First-principles data

According to rev-vdW-DF2//r2SCAN+rVV10, the etch step *NbCl4 + *Cl → NbCl5(g) (the Nb is an adatom, and takes Cl from the terrace) on Nb(110) with 3.3 Cl per nm² on its terrace (1.23 nm² cell) (remark: not checked against measurements) has a ΔE_rxn (to separated products) of 6.50 eV.
At the RPBE//rev-vdW-DF2 level, AlH(N(CH3)2)* → AlH* + N(CH3)2* on the Al-terminated Al3Ta(110) surface (remark: this method puts whole depositions too far uphill) shows a reaction energy relative to isolated adsorbed species, without coadsorbate interactions of 0.47 eV.